Formula & Space group & System & Method & Remark & Result \\
\hline
Y$_{2}$O$_{3}$ with an amorphous structure & - & one triplet O2 molecule & r2SCAN on r2SCAN+rVV10 geometries & not checked against measurements; a learned potential made the glass; the search can miss sites where the gas takes an electron or reacts; for the intact gas, which may also react with the glass; may be too low, as a cell with no path isn't counted; in some cells the gas reacts beyond the saddle, or the gas is partly an ion, which semilocal DFT favours, or some of the gas's spin passes to the glass, or a lower path may be missing, or the top is approximate, as no saddle converged, or counted from a lower form of the glass, or one of the path's saddles is unconfirmed, so the barrier may be too low, or the barrier is only a lower bound for its path & permeation energy barrier ΔE$_{perm}$ (top of the easiest pathway through the glass, with the free gas as zero), median value for 3 cells 2.82 eV \\
non-crystalline Si$_{3}$N$_{4}$ with surface concentrations [NH$_{2}$] = 4.3 nm⁻² and [NH] = 4.3 nm⁻² & - & etch step (*N)3Si(NH2) + HF(g) → (*N)2SiF(NH2) + *NH (HF breaking the Si-N back bond), initial d(Si-N) = 1.73, 1.73, 1.79, 1.79 Å at the reacting Si, 1.79 Å bond broken, cell area 1.16 nm² & rev-vdW-DF2//r2SCAN+rVV10 & r2SCAN+rVV10 missed its lab check on barriers; a higher saddle may lie on the way; its edge-sharing tetrahedra may be unusually reactive; one patch of a glass that a learned potential made; one site of one small amorphous model; the product has a lower form; the surface is metastable, as it has a lower form & E$_{a}$ (reverse) 1.49 eV \\
the reaction CH3CH(CH3)OH* → CH3CH(CH3)O* + H* on Mo(110) precovered with 3.6 PF3 per nm² & - & 1.12 nm² cell & harmonic transition-state theory on r2SCAN+rVV10//rev-vdW-DF2 & the same calculation in rev-vdW-DF2 missed its lab check on clean surfaces' barriers; may be too fast, as any rise to the separated fragments isn't counted & log10 of the forward rate coefficient in s⁻¹ at 200 °C 10.9; log10 of the forward rate coefficient in s⁻¹ at 300 °C 11.3; log10 of the forward rate coefficient in s⁻¹ at 400 °C 11.5 \\
ordered Ga$_{0.25}$Al$_{0.75}$P & P$\bar{4}$3m & Pt on the Al site, chemically ordered alloy, elemental reservoirs (Δμ$_{i}$ = 0 for all species) & HSE06 & a hybrid suits this metal reservoir poorly; not checked against measurements & midgap formation energy 2.43 eV; defect charge state q (E$_{F}$ at midgap) 0.00 e; E$_{f}$(q = +2, E$_{F}$ = E$_{VBM}$) 1.78 eV; E$_{f}$(q = +1, E$_{F}$ = E$_{VBM}$) 1.79 eV; E$_{f}$(q = 0, E$_{F}$ = E$_{VBM}$) 2.43 eV; E$_{f}$(q = -1, E$_{F}$ = E$_{VBM}$) 3.65 eV \\
zinc-blende-type ZnS alloyed with Cd at a cation fraction of 4.17% & - & σ = 0, single SQS configuration, Zn$_{46}$Cd$_{2}$S$_{48}$ & r2SCAN+rVV10 & not checked against measurements & lattice constant a 5.388 Å \\
bixbyite In2O3 & Ia-3 & Mo on In's site next to interstitial O, charge +1, C1 symmetry, local vibrational mode: the highest of 6, mainly a stretch of Mo-O & r2SCAN & its lab check passed, but had no case like this & Δω$_{harm}$ (¹⁶O → ¹⁸O at the defect O) -25.5 cm⁻¹; change in harmonic vibrational wavenumber when one ¹⁶O located 2.40 Å from the defect's oxygen is replaced by ¹⁸O -8.0 cm⁻¹ \\
monolayer MoTe$_{2}$ with an adsorbed In_6 cluster & - & lowest-energy structure found, unreacted with the surface & HSE06+D3(BJ)//r2SCAN+rVV10 & the same calculation in r2SCAN+rVV10 missed its lab check & energy gain per atom on clustering of isolated adatoms (positive if clustering is favorable) 0.25 eV; per-atom atomization energy of the supported cluster, to free atoms and the bare surface 2.00 eV; dissociation energy into adsorbed 4-atom and 2-atom clusters 0.89 eV \\
ZrSi$_{2}$ & Cmcm & S bound to the Zr vacancy, S coordinated by 2 Si and 5 Zr, host Si displaced from the lattice sites & r2SCAN & - & QTAIM atomic charge q(S) -1.27 e; V$_{Bader}$(S) 20.5 Å3 \\
ordered Mg$_{0.125}$Zn$_{0.875}$Se & F$\bar{4}$3m & Pt on the Mg site, alloy with an ordered atomic arrangement & HSE06 & - & most positive stable charge state 1 e \\
the gas-phase ligand exchange Hf(CH3)3F + Al(CH3)3 → Hf(CH3)4 + Al(CH3)2F & - & - & ωB97X-D3(BJ) & - & length of the reacting Hf–F bond in the first reactant 1.91 Å; Mayer bond order (MBO) of the reactive Hf–F bond in the first reactant 0.98; Hirshfeld partial charge on the Hf atom of the first reactant 0.84 e; reacting Al-C bond distance in reactant 2 1.96 Å; Mayer bond order (MBO) of the reactive Al–C bond in the second reactant 1.05; q(Al) (Hirshfeld, second reactant) 0.59 e \\
shorted capacitor of polar (Pca21) Hf0.5Zr0.5O2 (001) on Ti-ended TiN(111) and under RuAl(110) & - & 8 cation planes thick, ordered alloy, rock-salt TiN and CsCl-type RuAl strained to fit the film, abrupt single-domain model, polarization counted from cubic fluorite, at the top electrode & LDA on r2SCAN+rVV10 geometries & the same calculation in r2SCAN+rVV10 missed its lab check; includes any change in the interface's bonding & Φ$_{n}$(P away from electrode) − Φ$_{n}$(P toward electrode) -0.30 eV \\
amorphous oxide with a metal composition of In:Ga:Zn = 1:2:1 & - & O atom (bonded to 2 Ga and 1 Zn; 3.19 Å from the defect) at an O vacancy (charge +2; the missing O was bonded to 1 In and 2 Ga; nearest metals Ga at 2.1 Å, Ga at 2.3 Å, In at 3.2 Å, In at 3.4 Å and Ga at 3.5 Å) & r2SCAN & not checked against measurements; a learned potential made the glass; the structure isn't a minimum in HSE06; includes a lasting rearrangement of the glass; without the cell's charged background, about 0.2 eV higher per unit of positive charge; with the core hole its sign may differ & O 1s binding energy shift in the initial-state approximation, relative to the O mean in the pristine film -0.26 eV; defect-induced initial-state shift in the O 1s binding energy of the same atom 0.07 eV \\
Si(110), with one H on each top Si atom & - & reaction Si-H* + Si2Cl6 → Si-Si(SiCl3)Cl2* + HCl (ligand exchange on a hydrogen-ended surface; SiCl3 = trichlorosilyl), 1.25 nm² cell & r2SCAN+rVV10 & not checked against measurements & E$_{ads}$ before reaction (negative = bound) -0.40 eV; energy of reaction ΔE$_{r}$ (reactants and products both separated) 0.75 eV; energy of reaction ΔE$_{r}$ at the most favourable site studied (reactants and products both separated) 0.68 eV; E(adsorbed products before desorption) − E(separated reactants) 0.55 eV; volatile by-product desorption energy 0.20 eV \\
Hf$_{0.5}$Zr$_{0.5}$O$_{2}$:(Sc,H) in the polar Pca2₁ phase, 3.12% cation-site Sc and 1.56% anion-site H & - & fully relaxed, one Zr$_{16}$Hf$_{15}$ScO$_{63}$H special quasirandom structure (SQS), single-domain, x_1 along the long axis and x_3 along P, with P referenced to fluorite & LDA & not checked against measurements & elastic stiffness coefficient c44 (Voigt notation) 89 GPa; elastic stiffness coefficient c55 (Voigt notation) 96 GPa; elastic stiffness coefficient c66 (Voigt notation) 133 GPa \\
β-Ga$_{2}$O$_{3}$ & C2/m & Nb on the Ga site, six-fold coordinated Ga site, charge +1, 1 unpaired spin, without free-carrier scattering, 1e20 cm⁻³ & HSE06 (partly with r2SCAN force constants) + T-matrix and Boltzmann transport & the same calculation in r2SCAN missed its lab check on dopants that give free carriers; the defect's scattering is probably a little low; leaves out scattering by the defect's spin or reorientation; the longest shear waves are probably too slow & ⟨τ$_{ph}$-def⁻¹⟩ at 1 THz (IFC perturbation only) 0.073 ns⁻¹ \\
TiB$_{2}$ & P6/mmm & Ir on the Ti site, chemical-potential range limited by precipitation of the pure elements or by vacancies forming spontaneously, without other compounds as competing phases & r2SCAN & not checked against measurements; may not be converged with the cell's size & dissolution energy of Ir from bulk Ir (Ti-rich) 5.31 eV; dissolution energy of Ir from bulk Ir (B-rich) 1.94 eV \\
monoclinic HfO$_{2}$ & - & vacancy–H defect pair (V$_\text{Hf}$–H$_\text{i}$), total magnetization (μB): 0 for q = +1, 1 for q = 0, metastable minimum for q = +1 & HISS & may be a broken-symmetry spin state; such values missed their lab check & vertical optical emission energy, conduction band to defect, charge +1 before capture 4.51 eV \\
α-quartz SiO$_{2}$ & P3$_{2}$21 & P–S defect pair (P$_\text{Si}$–S$_\text{O}$), charge 0, spin 1/2, about C1 symmetry, nucleus: S with 1 Si at 2.06 Å and 1 P at 2.23 Å, part of the defect, 2.23 Å from the atom with the most spin & r2SCAN on HSE06 geometries & this charge is never the stable one & C$_{Q}$(³³S) 23.3 MHz; site spin magnetisation (Voronoi-cell integration) 0.339 electrons \\
bare rutile GeO2(110) & - & recoil ejection of Ge from the surface, kick along the outward normal to the Ge atom, which has 5 Ge-O bonds to the surface and lies 1.48 Å below the highest atom, 1.07 nm² cell at 0 K, one trajectory after a recoil of 15.68 eV & r2SCAN molecular dynamics & - & magnetisation integrated within the Ge's atomic spheres at t = 77.42 fs 0.40 μB; magnetisation integrated within the Ge's atomic spheres at t = 95.42 fs 0.48 μB; magnetisation integrated within the Ge's atomic spheres at t = 116.42 fs 0.57 μB \\
surface reaction SiH$_{3}$N(C(CH$_{3}$)(NCH(CH$_{3}$)$_{2}$))(CH(CH$_{3}$)$_{2}$)(ads) → SiH$_{2}$N(C(CH$_{3}$)(NCH(CH$_{3}$)$_{2}$))(CH(CH$_{3}$)$_{2}$)(ads) + H(ads) on Cu(111) & - & - & harmonic transition-state theory on r2SCAN+rVV10//rev-vdW-DF2 & the same calculation in rev-vdW-DF2 missed its lab check on barriers & lg(k$_{rev}$/s⁻¹) at 300 °C, site-normalised, unit coverages 8.2; log10 γ at 300 °C, γ = reaction probability per gas-surface collision 0.0 \\
a-SiO$_{2}$ with OH:Si = 1:6 (Si$_{36}$O$_{75}$H$_{6}$ cell) & - & reaction Si-O + HBr → Si-Br + H-O of one molecule with one Si-O bond, one scissile bond of 1.64 Å selected for a low-lying transition state, with 4 O around the target Si and 2 Si around the leaving O, whose other bond is at 125° to it & r2SCAN on r2SCAN+rVV10 geometries & barely checked against measurements; the glass is a bond-switching model; probably about 0.2 eV too low, to judge by coupled cluster on molecules; the highest of 2 saddles; a higher saddle may lie on the way & barrier height ΔE‡ relative to the infinitely separated molecule and glass 0.94 eV; ΔE‡ relative to the molecule's lowest minimum beside the bond 1.13 eV \\
Mo$_{3}$Si & Pm$\bar{3}$n & Re in an interstitial position & r2SCAN & not checked against measurements; it pushes an atom of Si off its site & Re defect formation energy (reference: elemental bulk Re) 7.36 eV \\
calcium and niobium co-doped HfO$_{2}$, antipolar orthorhombic phase (Pbca), at 6.25% and 12.5% of cation sites, respectively & - & σ = 0, single SQS configuration, Hf$_{26}$Nb$_{4}$Ca$_{2}$O$_{64}$ & r2SCAN+rVV10 & - & effective coordination of O atoms 3.3; average bond length l$_{av}$ of O 2.120 Å \\
Ir & Fm-3m & solute In on the (111) surface, unreconstructed, with the B step (close-packed, with a triangular microfacet), on the vicinal (332) surface with terraces 12.5 Å wide, one In per 8.1 Å of step, with In in place of a step-edge Ir atom & PBEsol & - & Δz above the unrelaxed step-edge atoms 0.25 Å; signed horizontal distance from the ideal, unrelaxed step edge (downhill positive) 0.05 Å; shortest In-Ir interatomic distance 2.80 Å \\